[PBEsol] Ti2NbAl9 (Immm), (001) surface, 5.7 Å film: density of states N(E) averaged over approximately EF ± 0.2 eV = 0.802 states/eV per atom
[HSE06] AgAu4Pt(010) surface (Cmc21, orthorhombic), 14.8 Å slab (remark: doubtful: the cells may differ in a second way, such as a distortion that only some of them made, so their differences needn't come from the stated change): vacuum work function = 4.97 eV
[MACE-MPA-0 (machine-learned potential)] enargite-type copper thiophosphate, substitutional Fe on the P site, 1 in every 4 substituted: energy of substitution = -0.10 eV
[r²SCAN] AlGaSe3 (Cc, monoclinic): cell volume per atom = 25.1 Å^3/atom